| Compound | Space group | Functional | Result |
|---|---|---|---|
| Mn2C | Pbcn | r2SCAN | principal EFG component V_zz at the Mn site -3.59 ×10²¹ V/m²; asymmetry parameter η of the Mn EFG tensor 0.39; Mn NQCC (absolute value) 28.6 MHz; maximum manganese nuclear quadrupole resonance (NQR) frequency 8.34 MHz; principal EFG component V_zz at the C site -0.33 ×10²¹ V/m²; asymmetry parameter η of the C EFG tensor 0.62 |
| FrK2Sc(PO4)2 | P-3m1 | r2SCAN | principal EFG component V_zz at the Fr site -0.112 ×10²¹ V/m²; asymmetry parameter η of the Fr EFG tensor 0.00; principal EFG component V_zz at the K site 0.51 ×10²¹ V/m²; asymmetry parameter η of the K EFG tensor 0.00; K NQCC (absolute value) 0.737 MHz; maximum potassium nuclear quadrupole resonance (NQR) frequency 0.368 MHz |